{"compound": "CrF3", "space_group": "R-3c", "system": "neutral Cr interstitial, 32-atom cell", "method": "DFT (r2SCAN)", "largest host-atom relaxation distance [Å]": 0.162}
{"compound": "1T-HfS2", "space_group": "P-3m1", "system": "neutral S interstitial, under -1% of biaxial strain in the (0001) plane, 27-atom cell", "method": "PBE+D3(BJ)", "largest host-atom relaxation distance [Å]": 1.048}
{"compound": "cubic BaF2", "space_group": "Fm-3m", "system": "neutral Li interstitial, 24-atom cell", "method": "DFT-PBEsol", "largest host-atom relaxation distance [Å]": 0.405}
{"compound": "hexagonal ordered Mg1.5Zn0.5In", "space_group": "P-62m, no. 189", "system": "neutral interstitial B, 36-atom cell", "method": "DFT (r2SCAN)", "largest host-atom relaxation distance [Å]": 0.256}
{"compound": "trigonal strontium cerium oxide (SrCeO3)", "space_group": "P3m1, no. 156", "system": "neutral interstitial Cu, under -1.5% of biaxial strain in the (0001) plane (on the ordered crystal's own axes), 45-atom cell", "method": "DFT-PBE", "largest host-atom relaxation distance [Å]": 0.243}
{"compound": "MoN", "space_group": "P3m1", "system": "neutral N interstitial, 36-atom cell", "method": "DFT-PBEsol", "largest host-atom relaxation distance [Å]": 0.641}
{"compound": "rhombohedral ordered In0.5Ga0.5Te", "space_group": "R-3m, no. 166", "system": "neutral native Ga interstitial, 28-atom cell", "method": "DFT (r2SCAN)", "largest host-atom relaxation distance [Å]": 1.127}
{"compound": "trigonal SnSi2", "space_group": "P3m1, no. 156", "system": "neutral native Si interstitial, 24-atom cell", "method": "DFT-PBEsol", "largest host-atom relaxation distance [Å]": 1.967}
{"compound": "RbTlTe", "space_group": "Pnma", "system": "neutral Tl interstitial, 24-atom cell", "method": "DFT-PBEsol", "largest host-atom relaxation distance [Å]": 0.495}
{"compound": "tetragonal lanthanum carbide", "system": "neutral interstitial H, 24-atom cell", "method": "DFT-PBE", "largest host-atom relaxation distance [Å]": 0.067}
{"compound": "hexagonal W2CSi", "space_group": "P6_3/mmc, no. 194", "system": "neutral native C interstitial, 32-atom cell", "method": "DFT-PBE", "largest host-atom relaxation distance [Å]": 0.155}
{"compound": "orthorhombic ordered Sn0.125Si0.875", "space_group": "Cmm2, no. 35", "system": "neutral interstitial Cu, 24-atom cell", "method": "DFT-PBEsol", "largest host-atom relaxation distance [Å]": 0.335}
{"compound": "trigonal GeSi5", "space_group": "P-3m1, no. 164", "system": "neutral interstitial Cu, 48-atom cell", "method": "DFT-PBE", "largest host-atom relaxation distance [Å]": 0.063}
{"compound": "orthorhombic RbMgHBr2", "space_group": "Pmmm, no. 47", "system": "neutral missing Br atom, 30-atom cell", "method": "DFT-PBEsol", "largest host-atom relaxation distance [Å]": 0.077}
{"compound": "RuGeS", "space_group": "Pmn21", "system": "neutral S interstitial, 24-atom cell", "method": "DFT (r2SCAN)", "largest host-atom relaxation distance [Å]": 1.171}
{"compound": "Si5GeN8", "space_group": "Pm", "system": "neutral Ge interstitial, 28-atom cell", "method": "DFT-PBEsol", "largest host-atom relaxation distance [Å]": 0.240}
{"compound": "trigonal NbVC", "space_group": "P3m1, no. 156", "system": "neutral interstitial B, 27-atom cell", "method": "DFT (r2SCAN)", "largest host-atom relaxation distance [Å]": 0.114}
{"compound": "fluorite-type Al2Cu", "space_group": "Fm-3m, no. 225", "system": "neutral interstitial C, 24-atom cell", "method": "DFT-PBEsol", "largest host-atom relaxation distance [Å]": 0.358}
{"compound": "hexagonal yttrium(III) oxide", "space_group": "P-3m1, no. 164", "system": "neutral native O interstitial, 30-atom cell", "method": "DFT-PBEsol", "largest host-atom relaxation distance [Å]": 0.704}
{"compound": "AlB2-type HfB2", "space_group": "P6/mmm", "system": "neutral H interstitial, under +1.6% of biaxial strain in the (0001) plane, 24-atom cell", "method": "DFT-PBEsol", "largest host-atom relaxation distance [Å]": 0.050}
{"compound": "rhombohedral ordered AlTe0.5Se0.5", "space_group": "R3m, no. 160", "system": "neutral native Al interstitial, 52-atom cell", "method": "PBE+D3(BJ)", "largest host-atom relaxation distance [Å]": 1.647}
{"compound": "monoclinic W2Mo2Se7Te", "space_group": "Cm, no. 8", "system": "neutral interstitial F, 24-atom cell", "method": "r2SCAN+rVV10", "largest host-atom relaxation distance [Å]": 0.273}
{"compound": "L12 Ni3Fe", "system": "neutral interstitial B, 32-atom cell", "method": "DFT-PBE", "largest host-atom relaxation distance [Å]": 0.132}
{"compound": "hexagonal Nb3S4", "space_group": "P6_3/m, no. 176", "system": "neutral interstitial He, 28-atom cell", "method": "DFT (r2SCAN)", "largest host-atom relaxation distance [Å]": 0.004}
{"compound": "InP3", "space_group": "R-3m", "system": "neutral P interstitial, 32-atom cell", "method": "DFT-PBE", "largest host-atom relaxation distance [Å]": 0.845}
{"compound": "6R-calcium disilicide", "space_group": "R-3m, no. 166", "system": "neutral native Si interstitial, 24-atom cell", "method": "DFT (r2SCAN)", "largest host-atom relaxation distance [Å]": 1.348}
{"compound": "Mg2CdZn3O6", "space_group": "R3", "system": "neutral Mg interstitial, 24-atom cell", "method": "DFT-PBEsol", "largest host-atom relaxation distance [Å]": 2.110}
{"compound": "tetragonal ordered Hf0.75Zr0.25O2", "space_group": "I-42m, no. 121", "system": "neutral interstitial H, 24-atom cell", "method": "DFT-PBE", "largest host-atom relaxation distance [Å]": 0.505}
{"compound": "M'-yttrium orthotantalate", "space_group": "P2/c, no. 13", "system": "neutral missing O atom (4-fold site), 24-atom cell", "method": "DFT-PBE", "largest host-atom relaxation distance [Å]": 0.098}
{"compound": "wolfram (W)", "system": "neutral interstitial H, 32-atom cell", "method": "DFT-PBEsol", "largest host-atom relaxation distance [Å]": 0.065}
{"compound": "HfZrGe2O8", "space_group": "I-4", "system": "neutral O vacancy (site 1 of 2), 24-atom cell", "method": "DFT-PBE", "largest host-atom relaxation distance [Å]": 0.324}
{"compound": "cubic dinickel silicide (Ni2Si)", "space_group": "Fm-3m, no. 225", "system": "neutral native Si interstitial, 24-atom cell", "method": "DFT-PBE", "largest host-atom relaxation distance [Å]": 0.046}